Calculated properties

## molybdenum zinc silicide (Mo₆ZnSi) (Pm-3, No. 200), (321) surface
DFT-r2SCAN results
E_surf: 3.02 J/m2

## defect chalcopyrite zinc gallium telluride, (100) surface
r²SCAN+rVV10 results
E_surf: 0.55 J/m2